Simulation summary

(0001) surface of β-Si3N4 terminated by NH2 (6.0 nm⁻²) and NH (6.0 nm⁻²), etch step (*N)2(*NH)GeF + HCl(g) → (*N)2GeClF···*NH2 (HCl adding across the Ge-N back bond (to *NH); Ge in place of the reacting Si atom), 1.50 nm² supercell by r2SCAN+rVV10 (remark: this method missed its lab check on barriers; a higher saddle may lie on the way; a proton is already shared or passed in the adsorbed state) -> forward barrier from the adsorbed state 1.22 eV
O-precovered Ru(0001) (θ = 0.25 ML, hcp hollows, 2×2 structure), reaction HfCl4 → HfCl3* + Cl*, 1.01 nm² surface unit cell by r2SCAN+rVV10 (remark: this method missed its lab check on barriers) -> activation energy Ea referenced to the adsorbed state 0.51 eV, energy of the transition state with respect to the separated reactants -2.31 eV
otherwise unpassivated Si(001)-(2×1), reaction I* + H* → HI(g) (recombinative desorption) at the two atoms of one dimer (Ge-I and Ge-H), surface cell area 2.36 nm² by rev-vdW-DF2//r2SCAN+rVV10 (remark: r2SCAN+rVV10 missed its lab check on barriers) -> activation barrier 1.48 eV, reverse reaction barrier relative to the adsorbed product state 0.03 eV, overall barrier height, largest energy difference between any state and a later, higher one, counting desorption 1.98 eV
silanol-terminated SiO2(101) in the α-cristobalite structure, αOH = 4.9 OH/nm² (single silanols only), reaction O-SiMe2(NMe2)* + OH → O-SiMe2(NMeCH2)* + H2O (hydrogen abstraction by a radical; following O-H* + SiMe2(NMe2)2 → O-SiMe2(NMe2)* + HNMe2; the grafted Si is bonded to one O of the surface), surface cell area 1.63 nm² by r2SCAN+rVV10 (remark: not checked against measurements; no saddle was found) -> activation barrier from the start of the path 0.00 eV, overall barrier height, largest energy difference between any state and a later, higher one, counting desorption 0.26 eV
otherwise Cl-covered Si(001)-2×1, reaction Br* + H* → HBr(g) (recombinative desorption) at the two atoms of one dimer (Si-Br and Si-H), 2.36 nm² cell by r2SCAN+rVV10 (remark: this method missed its lab check on barriers; the saddle may be that of another motion) -> activation energy 2.60 eV, reverse barrier height measured from the adsorbed product state 0.13 eV, largest energy rise from any state to any later state along the reaction coordinate, including product desorption 3.11 eV
clean (0001) facet of Co, reaction H2 → H* + H*, 0.84 nm² surface unit cell by rev-vdW-DF2//r2SCAN+rVV10 (remark: r2SCAN+rVV10 missed its lab check on barriers) -> activation energy Ea referenced to the adsorbed state 0.06 eV, energy of the transition state with respect to the separated reactants -0.21 eV
a-HfO2 slab with 6.7 surface OH per nm², reaction C6H13S* + H2O → HexSH + OH* at a full inhibitor layer of hexanethiol (bound by HexSH + OH* → C6H13S* + H2O; 4.2 per nm²), 1.19 nm² surface unit cell by HSE06-D3(BJ)//r2SCAN+rVV10 (remark: r2SCAN+rVV10 missed its lab check on layers' densities and losses; one patch of a glass that a learned potential made) -> activation energy Ea referenced to the adsorbed state 1.08 eV, energy of the transition state with respect to the separated reactants 0.46 eV, ΔE_rxn (separated reactants → adsorbed products) 0.41 eV, reaction energy including product desorption, relative to the separated reactants 0.66 eV, reaction energy for desorption of the gaseous product 0.25 eV
fluorinated m-ZrO2(-111), F areal density 18.0 × 10¹⁴ cm⁻², ligand transfer F* + GaCl3 → Cl* + GaFCl2, which hands Cl to a top Zr atom (originally bonded to 5 F and 3 O), surface unit cell of 1.33 nm² by rev-vdW-DF2//r2SCAN+rVV10 (remark: r2SCAN+rVV10 missed its lab check on barriers; a higher saddle may lie on the way; a lower path may exist; other bonds change too; the barrier may be largely the molecule's release from another site; the starting site has a lower form; the surface is metastable, as it has a lower form) -> activation energy Ea, referenced to the adsorbed state 0.73 eV, ETS − E_separated reactants 0.04 eV, activation energy of the reverse reaction, measured from the adsorbed products 0.27 eV, maximum energy climb along the path through desorption, from any state to a later one 1.43 eV
clean InP(110) surface, reaction PH2C(CH3)3(g) → PHC(CH3)3* + H* (dissociative adsorption; PHC(CH3)3 goes to the In atom and H to the P atom) at two top atoms that surface each other across a trough (bare In and bare P), 1.47 nm² surface cell by RPBE//r2SCAN+rVV10 (remark: r2SCAN+rVV10 missed its lab check on barriers) -> forward barrier from the adsorbed state 0.64 eV, barrier height measured from the separated reactants 0.36 eV, Ea,rev 0.15 eV
H-covered Ge(111), reaction PH3(g) + H* → PH2* + H2(g) (exchange with a surface group; the two bonds swap partners) at a surface Ge atom, 1.25 nm² cell by HSE06-D3(BJ)//r2SCAN+rVV10 with a ωB97M-V cluster correction (remark: not checked against measurements) -> Ea (relative to the adsorbed state) 2.40 eV, ETS − E(separated reactants) 2.21 eV, reverse reaction barrier relative to the adsorbed product state 2.59 eV, overall barrier height, largest energy difference between any state and a later, higher one, counting desorption 2.40 eV
a-TiO2 slab with 4.1 surface OH per nm², reaction C4H12NSi* + H2O → C4H13NOSi + H* at a full inhibitor layer of bis(dimethylamino)dimethylsilane (bound by SiMe2(NMe2)2 + H* → SiC4H12N* + C2H7N; 2.0 per nm²), 1.46 nm² surface unit cell by rev-vdW-DF2//r2SCAN+rVV10 (remark: r2SCAN+rVV10 missed its lab check on layers' densities and losses; one patch of a glass that a learned potential made) -> activation energy Ea referenced to the adsorbed state 1.06 eV, energy of the transition state with respect to the separated reactants 0.45 eV, ΔE_rxn (separated reactants → adsorbed products) -0.28 eV, reaction energy including product desorption, relative to the separated reactants 0.96 eV, reaction energy for desorption of the gaseous product 1.24 eV
H-covered In0.5Ga0.5P(001)-2×2, reaction Ga(CH3)3(g) + H* → Ga(CH3)2* + CH4(g) (exchange with a surface group; the molecule's C atom bonds to the surface group's H atom, and the rest of the molecule stays on the surface) at a surface P atom, one H on each dimer, 1.28 nm² cell by rev-vdW-DF2//r2SCAN+rVV10 (remark: not checked against measurements; one random arrangement of the alloy) -> Ea (relative to the adsorbed state) 0.93 eV, ETS − E(separated reactants) 0.07 eV, reverse reaction barrier relative to the adsorbed product state 1.26 eV, overall barrier height, largest energy difference between any state and a later, higher one, counting desorption 0.93 eV
tungsten (110) surface with an ordered (2×1) oxygen adlayer in three-fold hollows at half-monolayer coverage, reaction Hf(NMe2)4 → C8H23HfN4* + H* (by C-H scission, on the surface's metal atoms; Hf(NMe2)4 = tetrakis(dimethylamido)hafnium), 1.13 nm² surface unit cell by rev-vdW-DF2//r2SCAN+rVV10 (remark: r2SCAN+rVV10 missed its lab check on barriers; the adsorbed molecule has a nearly broken bond) -> activation energy Ea referenced to the adsorbed state 0.56 eV
amorphous-like RuO2 layer on Ru(0001) with 3.8 surface OH per nm² (modelling Ru's native oxide), reaction Ru(tmm)(CO)3 → Ru(tmm)(CO)2* + CO* (and then CO leaves to the gas; Ru(tmm)(CO)3 = tricarbonyl(trimethylenemethane)ruthenium), 1.57 nm² surface unit cell by rev-vdW-DF2//r2SCAN+rVV10 (remark: r2SCAN+rVV10 missed its lab check on barriers; includes a change of the surface's moments; its electronic state is in doubt; one patch of a glass that a learned potential made; the adsorbed molecule has a nearly broken bond) -> activation energy Ea referenced to the adsorbed state 1.11 eV
clean (111) facet of Cu, reaction Zr(NMe2)4 → C8H23N4Zr* + H* (by C-H scission; Zr(NMe2)4 = tetrakis(dimethylamido)zirconium), 0.88 nm² surface unit cell by r2SCAN+rVV10 (remark: this method missed its lab check on barriers; crowded by its periodic images) -> activation energy Ea referenced to the adsorbed state 0.86 eV, energy of the transition state with respect to the separated reactants -1.21 eV
a-Ta2O5 slab with 4.7 surface OH per nm², reaction HfCp2Cl2 → Hf(C5H5)2Cl* + Cl* (HfCp2Cl2 = dichlorobis(cyclopentadienyl)hafnium), 1.27 nm² surface unit cell by optB88-vdW//r2SCAN+rVV10 (remark: r2SCAN+rVV10 missed its lab check on barriers; one patch of a glass that a learned potential made; the slab has a lower form) -> activation energy Ea referenced to the adsorbed state 0.47 eV, energy of the transition state with respect to the separated reactants -1.11 eV
TiN (100), bare, reaction [C6H6N]* + Hf(NMe2)4 → NMe2* + [C6H6N]Hf(NMe2)3 (Hf(NMe2)4 = tetrakis(dimethylamido)hafnium) at a full inhibitor layer of aniline (bound by aniline → C6H6N* + ½ H2; 4.5 per nm²), 1.78 nm² surface unit cell by optB88-vdW//r2SCAN+rVV10 (remark: not checked against measurements; from a constrained structure, not a true saddle; its electronic state is in doubt) -> activation energy Ea referenced to the adsorbed state 4.40 eV
otherwise clean Si(001)-2×1, with one C atom just under the site, reaction Cl* + H* → HCl(g) (recombinative desorption) at neighbouring atoms of two dimers in one row (Si-Cl and Si-H), 2.36 nm² cell by RPBE//r2SCAN+rVV10 (remark: r2SCAN+rVV10 missed its lab check on barriers; a bare dimer is flat rather than buckled in some state; a state with two lone dangling bonds may have a lower, spin-polarized form) -> activation barrier 2.46 eV, overall barrier height, largest energy difference between any state and a later, higher one, counting desorption 2.55 eV